hydroxylated α-cristobalite SiO2(101) (single silanols, 4.9 OH/nm²), O atom (in Cl2HHfO; bonded to H and Hf; accepting an H bond from O) of the adsorbed product of the step O-HfCl3* + H2O → O-HfCl2(OH)* + HCl (earlier: HfCl4 binds at O-H and loses Cl as HCl), coverage 0.61 per nm²
functional: r2SCAN ΔSCF on r2SCAN+rVV10 geometries
remark: its lab check passed, but had no case like this; the product may have lower forms
O 1s core ionization energy (relative to the vacuum level of the surface with no adsorbate, calibrated using one experimental peak): 538.05 eV
oxygen 1s core-electron binding energy shift (ΔCEBE) from the same level in the substrate: 0.08 eV
ΔBE_initial(O 1s) vs. substrate peak: 0.14 eV
final-state (screening) contribution to the O 1s binding energy shift from the substrate line: -0.06 eV